First-principles data

formula & case & theory & result \\
\hline
aqueous [Au(NH3)(H2O)3]³⁺ & square planar, singlet & ωB97M-V/SMD//B3LYP-D4 with no outer waters & E_HOMO -13.829 eV; lowest unoccupied molecular orbital (LUMO) energy (state may be diffuse) -2.822 eV; continuum solvation free energy ΔG_solv -2116.1 kJ/mol; dipole moment (origin at the center of mass) 2.79 D \\
water-solvated [CaCl(OH)(H2O)5] complex & distorted pentagonal bipyramidal, singlet & ωB97M-V/SMD//B3LYP-D4 with no outer waters & E_HOMO -9.657 eV; lowest unoccupied molecular orbital (LUMO) energy (state may be diffuse) 0.428 eV; continuum solvation free energy ΔG_solv -219.9 kJ/mol; total dipole moment 20.00 D \\
[Cu(HS)(H2O)4]⁺ dissolved in water & square pyramidal, doublet; ligand, in any protonation state: sulfide & ωB97M-V/SMD//B3LYP-D4 with no outer waters & E_HOMO -8.831 eV; lowest unoccupied molecular orbital (LUMO) energy (state may be diffuse) -1.154 eV; continuum solvation free energy ΔG_solv -346.7 kJ/mol; dipole moment (origin at the center of mass) 11.88 D \\
aqueous [VOF3(OH)(H2O)]⁻ & distorted octahedral, singlet & ωB97M-V/SMD//B3LYP-D4 with no outer waters & E_HOMO -11.104 eV; lowest unoccupied molecular orbital (LUMO) energy (state may be diffuse) -0.552 eV; continuum solvation free energy ΔG_solv -279.5 kJ/mol; dipole moment (origin at the center of mass) 6.41 D \\